Computed values

Q: What does DFT (PBEsol) give for Zr-doped CaTiO3 perovskite (1 Zr replacing Ti per 8 f.u.) (relaxed to zero stress) (remark: not checked against measurements)?
A: The energy relative to 0.875 perovskite CaTiO3 + 0.125 perovskite CaZrO3 is 38.8 meV per formula unit.